Calculations on InGa2As2P [P3m1] with DFT-PBE yield a density ρ of 4.885 g/cm3, an average nearest-neighbor distance of 2.466 Å, a lattice parameter along the a axis of 4.116 Å, a c-axis lattice parameter of 10.08 Å and a P-site bond length averaged over the 4 nearest neighbours of 2.505 Å.
With DFT-PBEsol, we obtain for Ge2Si3 [R-3m] a mean atomic volume of 21.1 A^3/atom.
Calculations on Pb7SeTe6 [C2/m] (+1.6% biaxial strain in the (001) plane, other dimensions held) with DFT-PBE yield a calculated band-gap energy of 0.49 eV.
Calculations on AlB3N4 [Imm2] (at 3 GPa) with HSE06@PBE yield a calculated band-gap energy of 3.65 eV.